First-principles data

Calculations on Zr3S4Te2 (P3m1) ((0001) biaxial strain, ε = -2%) with LAK yield a computed bandgap energy of 0.0 eV.
With GGA-PBEsol, we obtain for rock-salt titanium mononitride (Fm-3m) a λ_e-ph of 0.671 and an electron mean free path at 300 K of 4.365 nm.
Calculations on Cs2TaSCl5 (I4mm) with HSE06 hybrid DFT yield a computed bandgap energy of 3.5 eV.
With WC, we obtain for hexagonal diamond elemental silicon (P63/mmc) a computed minimum vertical band gap of 0.969 eV. As measured, Si (phase not stated) has a smallest direct gap of 3.4 eV (4.2 K, at Γ point).